Computed values

Ga + W system (two neutral atoms in free space), lowest electronic state obtained, classical binary collision, repulsive part of the potential only, energy in the centre-of-mass frame
functional: scalar-relativistic ωB97M-V
remark: not checked against measurements
momentum-transfer cross section (at 100 eV): 4.50 Å²
momentum-transfer cross section (at 300 eV): 2.88 Å²
momentum-transfer cross section (at 1000 eV): 1.64 Å²
momentum-transfer cross section (at 3000 eV): 0.925 Å²

H$_2$ on MnP-type RhSi(011), Si-terminated, in the b < a < c axis setting
functional: rev-vdW-DF2
remark: this method missed its lab check
adsorption energy (negative if bound): -0.05 eV

a free-standing (001) film of 6 cation layers cut from polar orthorhombic (Pca21) HfO2, polar axis c, 1×2 cell, with 2 × (OH⁻ added on the positive face and H⁺ added on the negative face), doped with 2 Sc for Hf and 1 O vacancy per 52 Å² cell, dopants in the middle layers
functional: r2SCAN on r2SCAN+rVV10 geometries
remark: not checked against measurements
solution energy (taking up bixbyite Sc2O3 and giving off monoclinic HfO2): 0.036 eV per Sc

V + Ge system (two neutral atoms in free space), lowest electronic state obtained, classical binary collision, repulsive part of the potential only, energy in the centre-of-mass frame
functional: scalar-relativistic LDA
remark: not checked against measurements
momentum-transfer cross section (at 100 eV): 3.61 Å²
momentum-transfer cross section (at 300 eV): 2.21 Å²
momentum-transfer cross section (at 1000 eV): 1.12 Å²
momentum-transfer cross section (at 3000 eV): 0.572 Å²

CH3CH2SH on clean Ta(110), molecularly adsorbed at 0.81 per nm²
functional: rev-vdW-DF2
remark: at best metastable, as a reacted form is lower in r2SCAN+rVV10
shortest bond from adsorbate S to surface Ta: 2.51 Å

amorphous SiO2 with 1.4 free OH per nm², etch step (*O)2SiF2 + HF(g) → (*O)SiF3 + *OH (HF breaking the Si-O back bond; once the site has reacted with 1 HF), at the Si that starts bonded to F at 1.58, F at 1.58, O at 1.59 and O at 1.60 Å, whose 1.60 Å bond breaks, 1.45 nm² cell
functional: r2SCAN+rVV10
remark: one patch of a glass that a learned potential made; one site of one small amorphous model; the surface is metastable, as it has a lower form
length of the new Si-F bond in the product: 1.57 Å
length of the new O-H bond in the product: 0.96 Å

otherwise H-passivated 4H-SiC(000-1) surface with bilayer-high steps, reaction BH3(g) → BH2* + H* (dissociative adsorption) at two neighbouring atoms of a step's edge (bare Si and bare Si), surface cell area 2.62 nm²
functional: r2SCAN+rVV10
length of the new B-Si bond in the product: 2.06 Å
length of the new H-Si bond in the product: 1.65 Å

Mg-doped monoclinic Hf$_{0.5}$Zr$_{0.5}$O$_2$ (P21/c) with Mg on 3.12% of cation sites and charge-compensating vacancies on 1.56% of O sites, on a (111) polar-phase template at -1% epitaxial strain, in its own energetically favored orientation, one Zr$_{16}$Hf$_{15}$MgO$_{63}$ quasirandom configuration
functional: DFT (LDA)
remark: not checked against measurements; the monoclinic phase is strongly distorted
shortest edge of the pseudocubic cell: 5.010 Å
middle edge of the pseudocubic cell: 5.117 Å
longest edge of the pseudocubic cell: 5.295 Å

H-terminated Si(100)-(2×1), one H per surface dimer atom, reaction Si-H* + SiMe3(NMe2) → Si-NMe2* + SiHMe3 (SiMe3(NMe2) = (dimethylamino)trimethylsilane), 1.18 nm² surface unit cell
functional: ωB97M-V//r2SCAN+rVV10
remark: not checked against measurements
reaction energy (from the separated reactants to the adsorbed products): -0.37 eV
reaction energy (from the separated reactants to the separated products): -0.06 eV
desorption energy of the gaseous product: 0.32 eV

reaction Al(CH3CH(CH2)CH3)3* + Ti(N(CH3)2)2Cl2* → Al(CH3CH(CH2)CH3)3Cl* + Ti(N(CH3)2)2Cl* on Al-terminated Al3Ti(110)
functional: harmonic transition-state theory on RPBE//rev-vdW-DF2
log10 of the forward rate constant in s⁻¹ (200 °C, per site at unit coverages): 13.0
log10 of the forward rate constant in s⁻¹ (300 °C, per site at unit coverages): 13.1
log10 of the forward rate constant in s⁻¹ (400 °C, per site at unit coverages): 13.1
log10 of the backward rate constant in s⁻¹ (300 °C, per site at unit coverages): 6.5

wurtzite AlN, (0001) film at +1% biaxial strain
functional: r2SCAN+rVV10
remark: not checked against measurements
lattice constant a: 3.135 Å
lattice constant c: 4.944 Å

bare (110)-oriented molybdenum surface, ordered monolayer of the phosphonic acid C18H39O3P (R-PO(OH)2 → RPO3* + H2, R = octadecyl), coverage 3.58 molecules nm⁻², 1 per surface cell
functional: r2SCAN+rVV10 on rev-vdW-DF2 geometries
remark: not checked against measurements
reaction energy per molecule (from the uncoated surface and the gas, negative if favourable): -4.99 eV
work function of the uncoated surface: 4.76 eV

amorphous In-Ga-Zn-O (In:Ga:Zn = 1:3:2), Ga atom (bonded to 5 O; 3.58 Å from the defect) at an O vacancy (charge 0; the missing O was bonded to 1 Ga and 3 Zn; nearest metals Zn at 1.4 Å, Ga at 1.6 Å, Zn at 2.0 Å, Zn at 2.0 Å and Ga at 3.1 Å)
functional: HSE06 on r2SCAN geometries
remark: such values missed their lab check; a learned potential made the glass
quadrupole coupling C_Q of ⁷¹Ga: 25.5 MHz

hexagonal 2H-WSe$_2$ (P63/mmc) with W sites 2% occupied by Ta (3.2×10²⁰ dopants/cm³), layered bulk, neutral dopants in a periodic supercell, undoped r2SCAN+rVV10 lattice parameters, without SOC
functional: LAK on r2SCAN+rVV10 geometries
remark: the same calculation in HSE06 missed its lab check
calculated change in the band gap on doping (between the host-like band edges): -0.028 eV

Al$_2$O$_3$ with an amorphous structure, reaction Al-O + HCl → Al-Cl + H-O of one molecule with one Al-O bond, for one 1.77 Å Al–O bond chosen for its low-energy transition state, attacked Al coordinated by 4 O, leaving O by 3 Al, Al–O–Al angles 91° and 138° to that bond
functional: r2SCAN+rVV10
remark: this method missed its lab check on reaction energies; a learned potential made the glass; other bonds change too; the search is unsure in glasses with a metal; the molecule falls apart with next to no barrier; the attacked bond doesn't fully break
free energy of reaction (each gas at 1 bar, 25 °C): 0.40 eV
free energy of reaction (each gas at 1 bar, 400 °C): 0.99 eV
free energy of reaction (each gas at 1 bar, 900 °C): 1.74 eV

Rh(cod)Cp adsorbed on Rh(111) precovered with 10.2 H per nm², 1.57 nm² cell, cod: 1,5-cyclooctadiene
functional: r2SCAN+rVV10//rev-vdW-DF2
remark: the same calculation in rev-vdW-DF2 missed its lab check on clean surfaces; the slab's lower magnetic state isn't used
formation energy (against Rh(cod)Cp(g)): -1.79 eV
change in adsorption energy from the clean surface (positive if weaker): 0.14 eV

Al in place of Hf paired with a vacancy of O at the 180° domain wall on (100) in polar orthorhombic (Pca21) HfO2, with the tetragonal pattern kept and the polar layers in register, charge +1, defect at (0, 0, 0) and (0.25, -0.25, 0.25) of the non-polar parent's cell, 3-fold O site, one defect per 51 Å² of wall, wall moving with oxygen staying in its cation tetrahedron
functional: r2SCAN on r2SCAN+rVV10 geometries
remark: not checked against measurements; depends on the cell's width
barrier for the same area of wall without the defect: 0.321 eV

splitting of chemisorbed CH$_3$NCH into adsorbed CH$_2$NCH and a hydrogen adatom on Si-terminated TaSi$_2$(10-12)
functional: rev-vdW-DF2
C-H distance in the transition state (breaking bond): 1.60 Å
magnitude of the transition state's imaginary frequency (rigid slab): 946 cm-1
net Bader charge on the adsorbate in the transition state: -1.81 e
zero-point correction to the forward barrier: -0.18 eV

wurtzite AlN alloyed with Gd at 33.3% of the cation sites, single-domain (0001) epitaxial film, +2% biaxial strain, alloy modeled by one Al$_{32}$Gd$_{16}$N$_{48}$ SQS
functional: DFT-PBEsol
remark: not checked against measurements
piezoelectric constant e33: 2.31 C/m²
piezoelectric constant e31: -0.68 C/m²
piezoelectric constant e15: -0.30 C/m²
piezoelectric constant e31,f of a clamped film: -1.94 C/m²

one adsorbed Ir atom at a B-type step (triangular microfacet) of Ir(111) with an alternating Ir–Zn step edge
functional: RPBE
remark: the same calculation in r2SCAN+rVV10 missed its lab check on metal adatoms; the adatom is metastable, as it's lower once it enters or rearranges the surface; the added element's arrangement is assumed
adsorption energy at the step's foot, from the free atom (negative if bound): -5.530 eV

Σ37 (610)[001] symmetric tilt grain boundary in CsCl-type NiAl
functional: r2SCAN + Landauer transport
remark: this method missed its lab check on pure metals' clean boundaries
specific resistance: 0.475 fΩ m²
mean electron reflection probability: 31.9 %
Landauer conductance per area: 0.6719 ×10¹⁵ S/m²

intermediate in the aqueous cleavage of the Si-Si bond of Si(SiH3)2(OH)-SiH3 (a cluster model of silicon) by water, 3 further explicit waters, in pure water, associative path; at this point: adduct
functional: B3LYP-D4/C-PCM
Si-Si distance (bond to the leaving group): 2.360 Å

carbon (Fd-3m), Ga replacing C at the coherent twin interface with (111) twin plane, charge state -1
functional: HSE06 on r2SCAN geometries
remark: not checked against measurements
segregation energy (on the site nearest the fault plane, negative if bound): -0.341 eV

gaseous BCl2(NCO), name: dichloro(isocyanato)borane
functional: ωB97M-V without VV10//ωB97X-D3(BJ)
dipole moment: 0.06 D